1. gaseous Pt(allyl)2: PBE0-D3(BJ) shortest Pt-C distance, centre to ligand 2.100 angstrom, maximum Pt-C distance between the central atom and its ligands 2.153 angstrom, intrinsic atomic orbital charge on the central Pt 0.67 e, net atomic charge of the central platinum atom by Bader partitioning 0.31 e
2. gaseous PtMe3(OH)⁻, doublet, in loosely held pieces, anion of: hydroxotrimethylplatinum: ωB97X-D3(BJ) shortest d(Pt–C) 2.053 angstrom, Pt-O internuclear distance 1.986 angstrom
3. gaseous Pt(CO)2(NCMe)⁻, doublet, in loosely held pieces, anion of: (acetonitrile)dicarbonylplatinum: ωB97X-D3(BJ) shortest d(Pt–C) 1.886 angstrom, Pt-N internuclear distance 6.025 angstrom
4. gaseous PtMe(cod), name: (1,5-cyclooctadiene)(methyl)platinum: ωB97X-D3(BJ) smallest platinum–carbon internuclear separation (central atom to ligand) 2.068 angstrom, longest centre–ligand distance r_max(Pt–C) 2.285 angstrom, C-Pt-cod angle 140 degrees
5. gaseous PtCp(OH)⁻, doublet, rearranged, anion of: (cyclopentadienyl)(hydroxo)platinum: ωB97X-D3(BJ) shortest d(Pt–C) 2.166 angstrom, Pt-O internuclear distance 1.979 angstrom
6. gaseous Pt(CO)2(NH3)⁺, doublet, cation of: amminedicarbonylplatinum: ωB97X-D3(BJ) smallest platinum–carbon internuclear separation (central atom to ligand) 1.927 angstrom, longest centre–ligand distance r_max(Pt–C) 1.994 angstrom, Pt-N internuclear distance 2.137 angstrom, C–Pt–C angle 97 deg, smallest C–Pt–N bond angle 99 deg, largest C–Pt–N bond angle 164 deg
7. gaseous Pt(C2H4)(CO)3⁻, doublet, in loosely held pieces, anion of: tricarbonyl(ethylene)platinum: ωB97X-D3(BJ) shortest d(Pt–C) 1.907 angstrom